Simulation summary

[r²SCAN+rVV10] polar orthorhombic (Pca21) ZrO2 with Ga on 6.25% of the cation sites and compensating vacancies on 1.56% of the O sites, clamped to the polar phase's (111) plane at +3% biaxial strain, in its own lowest orientation, one quasi-random Zr30Ga2O63 cell (remark: the best-oriented polar phase is strongly distorted): effective coordination number of Ga = 4.9, average bond distance of Ga to its bonded neighbors = 1.965 Å, effective coordination number of Zr = 6.4, average bond distance of Zr to its bonded neighbors = 2.141 Å, effective coordination number of O = 3.2, average bond distance of O to its bonded neighbors = 2.132 Å
[r²SCAN+rVV10] (Ga, Li) co-doped rutile TiO2 (1 Ti-site Ga and 1 interstitial Li in 16 f.u.), lowest-energy configuration found, relaxed to zero stress, space group Cm (remark: not checked against measurements; the rutile cell can't hold a distortion that may lower it): effective coordination number of Ga = 6, greatest distance of any Ga atom from its ideal site = 0.01 Å, greatest distance of any O atom from its ideal site = 0.15 Å, average length of the bonds to lithium = 1.943 Å, shortest bond distance involving lithium = 1.818 Å, effective coordination number of Li = 5
[r²SCAN+rVV10] layered hexagonal (held flat) GaN with Be on 16.7% of the cation sites and Ge on 16.7% of the cation sites, stress-free, one quasi-random Ga32Be8Ge8N48 cell: effective coordination number of Ga = 3.4, average bond distance of Ga to its bonded neighbors = 1.913 Å, effective coordination number of Be = 2.9, average bond distance of Be to its bonded neighbors = 1.724 Å, effective coordination number of Ge = 3.6, average bond distance of Ge to its bonded neighbors = 1.870 Å